DFT results

monoclinic Ca1 Pt2 Zn1 [C2/m, No. 12] by HISS -> N(E) within ~0.4 eV of EF 0.265 states/eV per atom
monoclinic I2 S1 Sb2 Se1 [Pm, No. 6], Br substitutional on S, 1/4 substitution by rVV10 -> a-axis lattice constant 6.250 Å, cell parameter along the b axis 4.234 Å, lattice constant c 7.816 Å, mean dopant–neighbour distance over the 3 closest atoms 3.044 Å, relative change in volume per atom 0.934 %
In5GaAs3Sb3 [Cm], neutral In vacancy (site 1 of 5), 36-atom cell, from the pure elements by MACE-MPA-0 (machine-learned potential) -> defect formation energy 1.5 eV
orthorhombic Ag3 Au3 Ti4 [Cmmm, No. 65] by N12 (remark: doubtful: it includes the strain energy of another functional's geometry) -> excess enthalpy over a mechanical mixture of I4/mmm Ti₂Au₃ and I4/mmm Ti₂Ag₃ -23.18 meV/atom